Sn6Nb5S16 (space group Cm) by r2SCAN+rVV10 -> density 4.96 g/cm³, energy above competing phases 20 meV/atom, cohesive energy 4.76 eV/atom, states at Fermi level 0.57 per eV per atom
CaYAlGeO6 (space group Ibca) by DFT-r2SCAN -> bulk modulus 144 GPa
CsTh6Al7Si11 (space group P-6m2) by DFT-r2SCAN -> volume 22 Å³/atom
RbAg2Au3 (space group P6/mmm) by DFT-r2SCAN -> formation energy -0.2 eV/atom
Ba2SnP2Te (space group Pnma) by r2SCAN+rVV10 -> shear modulus 12 GPa, Young's modulus 31 GPa
triclinic MnTiV4O14 (space group P-1) by r2SCAN+U (remark: the magnetic order is undecided) -> net magnetic moment 0.1 μB/atom
monoclinic Nb2MoO8 (space group Cm), (13-1) slab by DFT-r2SCAN (remark: perhaps lowered by a distortion) -> surface energy 0.8 J/m2
tetragonal CuAu5As (space group P4/mmm) by DFT-PBEsol -> density 15.30 g/cm³, states at Fermi level 0.36 per eV per atom